## hydroxylated α-cristobalite SiO$_2$(101) (single silanols, 4.9 OH/nm²), band of the O-H stretch of OH bonded to Si (one mode per cell) at the reacting site before the step O-SiMe3* + WF6 → O-WF5* + SiMe3F (earlier: SiMe3(NMe2) binds at O-H and loses NMe2 as HNMe2), 1.6 nm² supercell
PBEsol results
remark: not checked against measurements; rough, from few k-points
total in-plane IR intensity per cell (both components added): 240 km/mol